Calculated properties

ωB97M-V/SMD//B3LYP-D4 run on third intermediate in the aqueous cleavage of the Si-O bond of Si(OH)3-OAs(OH)2 (a cluster model of arsenic-doped oxide) by HF with HCl, 3 further explicit waters, etchant at 1 mol/L, its parts already together, associative path; at this point: adduct finished: Wiberg bond index (WBI) for the Si-O bond to the departing group = 0.41, partial charge on the central Si from IAO population analysis = 1.92 e, IAO atomic charge on the departing O atom = -0.78 e, Si–F Wiberg index for the newly created bond = 0.52
G0W0@ωB97X-D3(BJ)//ωB97X-D3(BJ) run on gaseous AlCl3(PH3), name: trichloro(phosphine)aluminium finished: binding energy of occupied level 1, counted from the highest, with levels of like energy grouped = 11.3 eV
r2SCAN with semicore states run on indium gallium oxide (amorphous, 1 In per 1 Ga), O atom (bonded to 2 In and 1 Ga at 1.82 to 2.12 Å), melt-quench model no. 7, without defects (remark: such values missed their lab check; a learned potential made the glass) finished: ¹⁷O QCC (C_Q) = 4.79 MHz
r2SCAN+rVV10 on r2SCAN geometries run on bare AlN(10-10) surface, recoil ejection of Al from the surface, 0.93 nm² cell at 0 K, Al with 3 Al-N bonds to the surface lying 0.21 Å below the highest atom, kick at 50° from the outward normal and a random open azimuth (remark: not checked against measurements) finished: neutral Al removal energy at frozen geometry = 11.90 eV
ωB97M-V//r2SCAN+rVV10 run on RuCp2 adsorbed on GaAs(110), with one OH on each top Ga and one H on each top As, adsorbed as the whole molecule, 0.74 per square nanometre (remark: not checked against measurements; the surface is metastable, as it has a lower form) finished: adsorption energy E_ads (negative = exothermic) = -0.69 eV
r2SCAN on r2SCAN+rVV10 geometries run on amorphous carbon-doped silicon oxide (SiCOH) with a methyl/Si molar ratio of unity (represented by Si22C22O33H66), reaction Si-CH3 + H2S → Si-SH + CH4 of one molecule with one Si-CH3 bond, single site chosen for a low-energy transition state: bond length 1.85 Å, Si under attack with 2 O and 2 C neighbors, departing C with 3 H and 1 Si neighbors and angles to the bond of 111°, 111° and 113° (remark: the same calculation in r2SCAN+rVV10 missed its lab check on reaction energies; the glass is a bond-switching model) finished: E_products − E_reactants (free molecule and empty glass as reactants, byproduct removed to the gas phase) = -0.67 eV
B3LYP-D4/C-PCM run on the aqueous cleavage of the Si-Si bond of Si(SiH3)3-SiH3 (a cluster model of silicon) by OH⁻ with N(CH3)4⁺, 3 further explicit waters, etchant at 1 mol/L, its parts already together, associative path (remark: this method missed its lab check) finished: ΔG at 25 °C from the lower to the upper of the two points defining the ωB97M-V barrier = 86.3 kJ mol⁻¹
LAK on r2SCAN geometries run on indium gallium oxide (amorphous, 1 In per 2 Ga), Ga atom (bonded to 4 O at 1.82 to 1.98 Å), melt-quench model no. 7, without defects (remark: such values missed their lab check; a learned potential made the glass) finished: C_Q(⁷¹Ga) = -14.8 MHz
HSE06 on r2SCAN geometries run on indium zinc oxide (amorphous, 1 In per 3 Zn), Zn atom (bonded to 5 O; 3.82 Å from the defect) at an O vacancy holding one H (charge -1; as H on metal; the missing O was bonded to 1 In and 3 Zn; nearest metals Zn at 1.9 Å, Zn at 2.0 Å, Zn at 2.1 Å, In at 2.2 Å and Zn at 3.1 Å) (remark: such values missed their lab check; a learned potential made the glass; it may ionize in a larger cell; metals trap two of the electrons, and in HSE06 such forms are almost never as stable as charge +1) finished: zinc-67 quadrupolar coupling C_Q = 25.2 MHz
r2SCAN+rVV10//rev-vdW-DF2 run on reaction Rh(EtCp)(cod)* → Rh(cyclo[CH2CH2CHCHCH2CHCHCH])(EtCp)* + H* on Rh(211) precovered with 11.2 H per nm², 1.78 nm² cell, cod: 1,5-cyclooctadiene (remark: the same calculation in rev-vdW-DF2 missed its lab check on clean surfaces' barriers; an adsorbate's ring lies on the surface, and has nearly left its metal; the barrier may be too high, as the path starts above the reactants' lowest state; the slab's lower magnetic state isn't used) finished: intrinsic activation energy of the surface step, from the adsorbed reactant = 0.95 eV
LAK on r2SCAN geometries run on amorphous InGaZnO4 of low density (5.53 g/cm³), Ga atom (bonded to 5 O; 2.59 Å from the defect) at two interstitial H from a split H2 (charge 0; as one H on metal and a hydroxyl; the metals nearest to either H are Zn at 1.6 Å, Ga at 2.4 Å, Zn at 2.5 Å, Ga at 2.6 Å and Zn at 2.7 Å) (remark: such values missed their lab check; a learned potential made the glass; the sign means little, as η is near 1) finished: C_Q(⁷¹Ga) = 15.8 MHz
harmonic transition-state theory on rev-vdW-DF2 run on cleavage of SiH2I2* into SiHI2* + H* on a TaSi2(10-12) slab terminated by Si and pre-covered by 3.9 N(CH3)2 per nm², cell cross-section 1.53 nm^2 (remark: this method missed its lab check on clean surfaces' barriers; the surface itself rearranges; the layer rearranges into a higher form than its reference, and a lower one may exist; the barrier may be far too high, as the top wasn't joined to the reactant; no saddle, as the path falls straight to the products) finished: log10 of the reverse reaction rate per site in s⁻¹ at unit coverages and 300 °C = 6.3
r2SCAN meta-GGA run on HfO2 (space group Pca21, No. 29), nitrogen–nitrogen defect pair (N_O–N_O), charge +1, at a 3-fold site of O, C1 symmetry, local vibrational mode: the only one, mainly a stretch of N-N finished: fraction of the mode's kinetic energy on the other of the two defect N atoms = 0.51, kinetic energy distribution (KED) fraction for one of the two N atoms in the defect = 0.48
r2SCAN meta-GGA run on Co segregant at the coincidence interface between Ir(111) and β-Si3N4(0001), areal solute density 1/1.60 nm⁻², commensurate 25:3 surface cells, θ = 30°, ε(Si3N4) = 3.2%, 3.2% (remark: not checked against measurements; an idealized interface, with no sites tried inside the Si3N4) finished: E_seg,min (from a bulk Ir substitutional site, negative if bound) = -0.45 eV
RPBE//r2SCAN+rVV10 run on clean Nb(110), reaction SiH4 → SiH3* + H* (dissociative adsorption), periodic surface cell, 1.23 nm² (remark: not checked against measurements) finished: E_rxn (product vs. separated reactants) = -1.79 eV, reaction energy ΔE, separated reactants → product, at the most favorable site found = -2.02 eV
DD-PBE0 on HSE06 geometries run on cubic GaP, tantalum substitutional on gallium, charge 0, spin 1, about Td symmetry, nucleus: P with 4 Ga at 2.35 to 2.36 Å, 5.96 Å from the atom with the most spin, mean of 12 alike finished: spin density integrated over the atom's Voronoi cell = 0.005 electrons
PBEsol at r2SCAN's lattice run on monoclinic ZrO2 (space group P21/c), N on O's site next to Si on Zr's site, charge +2, at a 3-fold site of O, C1 symmetry finished: length of the defect's N-O bond = 1.358 Å, mean Si–O distance (defect Si to 3 O neighbours) = 1.732 Å
DD-PBE0 on HSE06 geometries run on beta-Ga2O3 (space group C2/m), W on Ga's site, charge 0, spin 3/2, on the Ga site with 6 O at a mean 2.00 Å, about Cs symmetry, nucleus: W with 6 O at 2.07 to 2.14 Å, part of the defect and with the most spin (remark: transition-metal guests' couplings missed their lab check; the orbital term is left out, and may be large; the isotropic part lacks core polarization) finished: axial hyperfine parameter b for ¹⁸³W (with A∥ = a + 2b) = 0.83 MHz
RPBE//rev-vdW-DF2 run on the reaction AlI3* → AlI2* + I* on Al-terminated γ-TiAl(110) precovered with 8.8 Cl per nm², 1.37 nm² cell (remark: the layer has a lower arrangement that the search missed; the surface itself rearranges; the layer rearranges into a higher form than its reference, and a lower one may exist; the search may have missed a lower arrangement of the layer; may include a further rebuilding of the surface; the layer is metastable; the clean surface's value is doubtful; it binds differently on the clean surface) finished: transition-state energy relative to that on the clean surface, both referenced to the gas phase = 1.65 eV
r2SCAN meta-GGA run on initially bare TiN(100), then modified (added H: 8.4 per nm²), recoil ejection of TiH from the surface, kick along the outward normal to the group TiH as a whole, which has 4 Ti-N and 1 Ti-H bonds to the surface and whose Ti lies 2.78 Å below the highest atom, 0.71 nm² cell at 0 K finished: average Bader charge on the bonded N neighbours prior to recoil = -1.72 e
rev-vdW-DF2 run on subsurface interstitial O under the Ni/Si-terminated NiSi(010) surface, axes b < a < c, the most weakly bound atom of an adsorbed layer of 5.2 O atoms/nm² (3 per cell), with the others left on the surface, most stable site up to 2.15 Å deep (remark: a whole plane shifted sideways, so it may depend on the slab's size; metastable, as a structure with a displaced host atom lies lower) finished: Δz of O from the topmost clean-surface atoms (positive outward) = -0.80 Å, minimum O–Si interatomic distance = 1.73 Å, minimum O–Ni interatomic distance = 1.98 Å, distance from O to its nearest O neighbor in the adlayer = 2.57 Å, partial charge on O from Bader analysis = -1.48 e
GGA-PBEsol run on clean alpha-Al2O3 (0001), band of the rock of CH3 bonded to N (mixed with the antisymmetric deformation of CH3 bonded to N; the highest in wavenumber of 4 such; one mode per cell) at the reacting site after the step SiMe2(NMe2)2 → SiMe2(NMe2)* + NMe2*, supercell cross-section 1.4 nm² (remark: such values missed their lab check in r2SCAN+rVV10; other bonds also changed, which the equation doesn't show; the product may have lower forms) finished: harmonic normal-mode frequency = 1238 cm-1
r2SCAN ΔSCF run on indium zinc oxide (amorphous, 2 In per 1 Zn), In atom (with a share of the trapped electrons; neighbours O at 2.08, 2.25, 2.36 and 2.49 Å; nearest metal Zn at 2.76 Å; 1.8 Å from the defect) at an O vacancy with one H 4.4 Å away (charge -1; as H on metal; the missing O was bonded to 2 In and 2 Zn; the metals nearest to the vacant site are In at 1.8 Å, In at 2.0 Å, Zn at 2.2 Å, Zn at 3.2 Å and In at 3.5 Å) (remark: not checked against measurements; a learned potential made the glass; the structure isn't a minimum in HSE06; it may ionize in a larger cell; metals trap two of the electrons, and in HSE06 such forms are almost never as stable as charge +1; without the cell's charged background, about 0.2 eV higher per unit of positive charge) finished: In 3d core-level shift (CLS) from the mean In binding energy in the pristine film = -0.31 eV
DFT-LDA run on rutile TiO2 with 1 Pb for Ti and 2 F for O in 16 formula units, lowest arrangement found, stress-free, space group C2, the ideal rutile cell's axes a ≤ b (remark: not checked against measurements; the rutile cell can't hold a distortion that may lower it; undoped rutile TiO2 comes out much too soft; includes local shifts around the defects) finished: avg. Ti polar shift ∥ a = 0.001 Å, average polar displacement of Ti along b = 0.001 Å, mean polar displacement Δ_Ti along c = 0.000 Å, P_ion (formal charges) = 0.3 μC/cm2
r2SCAN+rVV10 run on polar orthorhombic (Pca21) HfO2 with Li on 6.25% of the cation sites and compensating vacancies on 4.69% of the O sites, fully relaxed, one Hf30Li2O61 SQS, uniform shift-across (SA) switching path through Pbcm, O passing through the cation planes finished: mean anion displacement relative to the cations = 0.793 Å, Z* of an anion averaged over its travel = -1.91 e
DD-PBE0 + transition-state theory with r2SCAN prefactors run on interstitial H in amorphous In-Ga-Mg oxide (In:Ga:Mg = 1:1:1), mean over samples (remark: a learned potential made the glass; the activation energy is too high, to judge by measurements on In-Ga-Zn oxides) finished: lg(D / cm² s⁻¹) at 100 °C for q = +1 = -20.1, lg(D / cm² s⁻¹) at 200 °C for q = +1 = -16.0, lg(D / cm² s⁻¹) at 300 °C for q = +1 = -13.4, lg(D / cm² s⁻¹) at 400 °C for q = +1 = -11.5
HSE06 hybrid DFT run on diamond-cubic Ge (space group Fd-3m), S on Ge's site next to interstitial O, at the measured lattice, charge +1, spin 1/2, about C1 symmetry, nucleus: S with 3 Ge at 2.34 to 2.47 Å, part of the defect, 2.88 Å from the atom with the most spin (remark: the isotropic part lacks core polarization) finished: A_iso(³³S) = 158 MHz, ³³S axial hyperfine coupling constant b (where A∥ = a + 2b) = 4.36 MHz
ωB97M-V//ωB97X-D3(BJ) run on the reactant complex of the gas-phase abstraction Sn(N(CH3)2)4 + CH3 → Sn(CH3NCH2)(N(CH3)2)3 + CH4, doublet (remark: not checked against measurements) finished: H(298 K) − ΣH(free reactants, 298 K) = -6.5 kJ mol⁻¹
r2SCAN meta-GGA run on amorphous multicomponent oxide with In, Ga and Zn cations in a mole ratio of 1:4:1, Ga atom (bonded to 4 O; 3.09 Å from the defect) at interstitial H (charge -1; as H on metal; nearest metals Ga at 1.7 Å, Zn at 1.8 Å, Ga at 2.8 Å, Ga at 3.0 Å and Ga at 3.1 Å) (remark: such values missed their lab check; a learned potential made the glass; usually not the lowest form at this charge) finished: C_Q(⁷¹Ga) = 13.9 MHz, η (EFG) = 0.89
r2SCAN+rVV10 run on Ga monomer on Ru(10-10) (remark: this method missed its lab check on metal adatoms; the slab's magnetism may be an artefact) finished: ΔE_ads from the free atom (negative = exothermic) = -4.437 eV
harmonic transition-state theory on optB88-vdW//rev-vdW-DF2 run on reaction Ir(MeCp)(cod)* + O* → Ir(MeCp)* + cyclo[CH(O)CH2CH2CHCHCH2CH2CH]* on Ir(111) precovered with 5.0 O per nm², 1.61 nm² cell, cod: 1,5-cyclooctadiene (remark: the same calculation in rev-vdW-DF2 missed its lab check on clean surfaces' barriers; DFT didn't follow the whole path; may be too fast, as any rise to the separated fragments isn't counted) finished: lg(kf/s⁻¹) at 200 °C, site-normalised, unit coverages = -8.0, lg(kf/s⁻¹) at 300 °C, site-normalised, unit coverages = -4.0, lg(kf/s⁻¹) at 400 °C, site-normalised, unit coverages = -1.3
rev-vdW-DF2 run on MoOCl4* → MoCl4* + O* on the Si-terminated tetragonal MoSi2(112) surface with 6.5 CH3/nm² preadsorbed, cell cross-section 1.24 nm^2 (remark: this method missed its lab check on clean surfaces' barriers; the surface itself rearranges; the layer rearranges into a higher form than its reference, and a lower one may exist; an adsorbed state may be short-lived; the layer has a lower arrangement that the search missed; the saddle has no imaginary mode on a rigid slab; may include a further rebuilding of the surface) finished: intrinsic activation energy of the surface step, from the adsorbed reactant = 1.56 eV